Simulation summary

We ran PW91 on PtNiGeSi in P21/m (remark: doubtful: it includes the strain energy of another functional's geometry) and found that its E_f is -0.50 eV atom⁻¹.